Compound, Case, Method, Remark, Shortest Mo-W bond length between adsorbate and surface [Å]
"MoO2Cl2 on θ = 0.5 ML O (threefold hollows, 2×1) on W(110)", "coverage 0.88 per nm², intact", rev-vdW-DF2, "partly dissociated, with a bond stretched by over 18%; at best metastable, as a reacted form is lower in r2SCAN+rVV10", 2.67